First-principles data

[PBEsol on HSE06 geometries] β-Si3N4 [P63/m], As on Si's site, charge 0, spin 1/2, about Cs symmetry, nucleus: N with 2 Si at 1.73 Å and 1 As at 1.84 Å, 1.84 Å from the atom with the most spin (remark: this charge is never the stable one): isotropic ¹⁴N hfcc = 32.3 MHz, dipolar hyperfine coupling T of ¹⁴N (A∥ = A_iso + 2T) = 3.40 MHz, quadrupolar coupling constant CQ for nitrogen-14 = -2.83 MHz, Voronoi spin population of the atom = 0.070 electrons
[PBEsol on HSE06 geometries] wurtzite AlN [P63mc], Ge on N's site, charge +2, spin 3/2, about C3v symmetry, nucleus: N with 4 Al at 1.84 to 1.90 Å, 3.37 Å from the atom with the most spin, mean of 3 alike: isotropic ¹⁴N hfcc = 2.11 MHz, dipolar hyperfine coupling T of ¹⁴N (A∥ = A_iso + 2T) = 0.92 MHz, quadrupolar coupling constant CQ for nitrogen-14 = 0.20 MHz, Voronoi spin population of the atom = 0.052 electrons